Simulation summary

Formula; System; Method; Remark; Result
amorphous gallium zinc oxide with an atomic Ga:Zn ratio of 2:1; "Ga atom (neighbours O at 1.84, 1.86 and 1.88 Å; nearest metal Zn at 2.62 Å; 2.4 Å from the defect) with the most spin in its sphere at an O vacancy holding one H (charge 0; as H on metal; the missing O was bonded to 2 Ga and 1 Zn; nearest metals Zn at 1.8 Å, Ga at 1.8 Å, Ga at 2.4 Å, Ga at 3.0 Å and Ga at 3.3 Å)"; LAK on r2SCAN geometries; "a learned potential made the glass; this form is never the stable one in HSE06"; "integrated s spin density within the atom's PAW sphere 0.091 electrons; p-electron spin moment of the atom within its PAW sphere 0.095 electrons; d component of the site-projected spin magnetisation (PAW sphere) 0.014 electrons"
amorphous InGaZnO4 (cooled at 270 K/ps); "In atom (neighbours O at 2.06, 2.09 and 2.19 Å; nearest metal In at 3.02 Å; 2.47 Å from the defect) with the most spin in its sphere at an O vacancy holding one H (charge 0; as H on metal; the missing O was bonded to 2 In and 2 Zn; nearest metals Zn at 1.9 Å, In at 2.0 Å, In at 2.5 Å, Zn at 2.8 Å and In at 3.5 Å)"; HSE06 on r2SCAN geometries; "a learned potential made the glass; this form is never the stable one in HSE06"; "integrated s spin density within the atom's PAW sphere 0.166 electrons; p-electron spin moment of the atom within its PAW sphere 0.101 electrons; d component of the site-projected spin magnetisation (PAW sphere) 0.007 electrons"
amorphous gallium zinc oxide with an atomic Ga:Zn ratio of 1:5; "O atom (neighbours Zn at 1.94 Å (which has 3 O), Zn at 2.01 Å (5 O), Zn at 2.01 Å (4 O), Zn at 2.06 Å (4 O); 2.79 Å from the defect) at an O vacancy (charge +1; the missing O was bonded to 4 Zn; nearest metals Zn at 1.8 Å, Zn at 1.9 Å, Zn at 2.4 Å, Zn at 3.0 Å and Zn at 3.1 Å)"; HSE06 on r2SCAN geometries; "a learned potential made the glass; this form is never the stable one in HSE06"; "integrated s spin density within the atom's PAW sphere 0.005 electrons; p-electron spin moment of the atom within its PAW sphere 0.043 electrons"
amorphous indium zinc oxide with an atomic In:Zn ratio of 1:5; "H atom (neighbours Zn at 1.74 Å (which has 4 O), Zn at 2.23 Å (4 O); nearest O at 2.25 and 2.30 Å) with the most spin in its sphere at interstitial H (charge 0; as H on metal; nearest metals Zn at 1.7 Å, Zn at 2.2 Å, Zn at 2.6 Å, In at 2.6 Å and Zn at 2.6 Å)"; LAK on r2SCAN geometries; "a learned potential made the glass; this form is never the stable one in HSE06"; integrated s spin density within the atom's PAW sphere 0.235 electrons
amorphous indium gallium oxide with an atomic In:Ga ratio of 3:1; "O atom (neighbours Ga at 1.86 Å (which has 3 O), In at 2.21 Å (6 O), In at 2.27 Å (5 O); 3.04 Å from the defect) at an O vacancy (charge +1; the missing O was bonded to 2 In and 1 Ga; nearest metals Ga at 1.8 Å, In at 2.5 Å, In at 2.6 Å, Ga at 2.9 Å and In at 3.6 Å)"; DFT-r2SCAN; "a learned potential made the glass; it may ionize in a larger cell; this form is never the stable one in HSE06"; "integrated s spin density within the atom's PAW sphere 0.005 electrons; p-electron spin moment of the atom within its PAW sphere 0.057 electrons"
amorphous gallium zinc oxide with an atomic Ga:Zn ratio of 1:2; "Ga atom (neighbours O at 1.84, 1.84, 1.84 and 1.90 Å; nearest metal Zn at 2.99 Å; 3.62 Å from the defect) at an O vacancy holding one H (charge 0; as H on metal; the missing O was bonded to 3 Ga; nearest metals Ga at 1.7 Å, Ga at 1.9 Å, Ga at 2.1 Å, Zn at 2.6 Å and Zn at 3.4 Å)"; HSE06 on r2SCAN geometries; "a learned potential made the glass; it may ionize in a larger cell; this form is never the stable one in HSE06"; "integrated s spin density within the atom's PAW sphere 0.004 electrons; p-electron spin moment of the atom within its PAW sphere 0.003 electrons; d component of the site-projected spin magnetisation (PAW sphere) 0.001 electrons"
amorphous indium zinc oxide with an atomic In:Zn ratio of 1:1; "In atom (neighbours O at 2.10, 2.12, 2.13 and 2.14 Å; nearest metal Zn at 3.22 Å; 2.0 Å from the defect) with the most spin in its sphere at an O vacancy (charge +1; the missing O was bonded to 2 In and 2 Zn; nearest metals Zn at 1.9 Å, In at 2.0 Å, In at 2.1 Å, Zn at 2.3 Å and Zn at 3.1 Å)"; DFT-r2SCAN; "a learned potential made the glass; it may ionize in a larger cell; this form is never the stable one in HSE06"; "integrated s spin density within the atom's PAW sphere 0.037 electrons; p-electron spin moment of the atom within its PAW sphere 0.031 electrons; d component of the site-projected spin magnetisation (PAW sphere) 0.010 electrons"
amorphous In-Ga oxide (In:Ga = 1:2); "H atom (neighbours Ga at 1.58 Å (which has 3 O); nearest O at 2.69 and 2.75 Å) at an O vacancy holding one H (charge 0; as H on metal; the missing O was bonded to 2 Ga; nearest metals Ga at 1.6 Å, Ga at 1.9 Å, Ga at 2.6 Å, In at 3.2 Å and Ga at 3.5 Å)"; HSE06 on r2SCAN geometries; "a learned potential made the glass; it may ionize in a larger cell; this form is never the stable one in HSE06"; integrated s spin density within the atom's PAW sphere 0.039 electrons
amorphous In-Ga-Zn oxide (In:Ga:Zn = 1:2:1); "O atom (neighbours Ga at 1.86 Å (which has 3 O), Zn at 1.96 Å (4 O), In at 2.17 Å (6 O); 3.42 Å from the defect) at an O vacancy holding one H (charge 0; as H on metal; the missing O was bonded to 2 In and 1 Ga; nearest metals Zn at 1.7 Å, Ga at 1.9 Å, In at 2.4 Å, In at 2.5 Å and In at 3.8 Å)"; HSE06 on r2SCAN geometries; "a learned potential made the glass; it may ionize in a larger cell; this form is never the stable one in HSE06"; "integrated s spin density within the atom's PAW sphere 0.009 electrons; p-electron spin moment of the atom within its PAW sphere 0.053 electrons"
amorphous Ga-Zn oxide (Ga:Zn = 1:1); "O atom (neighbours Ga at 1.85 Å (which has 4 O), Zn at 1.98 Å (4 O), Zn at 2.05 Å (5 O); H at 2.24 Å; 2.24 Å from the defect) at interstitial H (charge 0; as H on metal; nearest metals Zn at 1.7 Å, Zn at 1.9 Å, Ga at 3.1 Å, Zn at 3.4 Å and Ga at 3.6 Å)"; HSE06 on r2SCAN geometries; "a learned potential made the glass; the structure isn't a minimum in HSE06; this form is never the stable one in HSE06"; "integrated s spin density within the atom's PAW sphere 0.008 electrons; p-electron spin moment of the atom within its PAW sphere 0.200 electrons"
amorphous phase of In-Ga-Zn-O with 1:1:2 cation stoichiometry; "In atom (neighbours O at 2.08, 2.12, 2.12, 2.15 and 2.53 Å; nearest metal Ga at 3.07 Å; 4.18 Å from the defect) at an O vacancy (charge +1; the missing O was bonded to 1 In, 1 Ga and 2 Zn; nearest metals Zn at 1.9 Å, Zn at 1.9 Å, In at 2.2 Å, Ga at 2.9 Å and Ga at 3.6 Å)"; HSE06 on r2SCAN geometries; "a learned potential made the glass; it may ionize in a larger cell; this form is never the stable one in HSE06"; "integrated s spin density within the atom's PAW sphere 0.003 electrons; p-electron spin moment of the atom within its PAW sphere 0.001 electrons; d component of the site-projected spin magnetisation (PAW sphere) 0.000 electrons"
amorphous In-Ga-Zn oxide (In:Ga:Zn = 1:3:2); "O atom (neighbours Ga at 1.92 Å (which has 4 O), Zn at 2.00 Å (4 O), In at 2.17 Å (4 O), Zn at 2.19 Å (4 O); 3.05 Å from the defect) at an O vacancy (charge +1; the missing O was bonded to 2 In and 1 Ga; nearest metals In at 1.6 Å, In at 2.3 Å, Ga at 2.8 Å, Zn at 3.3 Å and Ga at 3.4 Å)"; HSE06 on r2SCAN geometries; "a learned potential made the glass; this form is never the stable one in HSE06"; "integrated s spin density within the atom's PAW sphere 0.005 electrons; p-electron spin moment of the atom within its PAW sphere 0.032 electrons"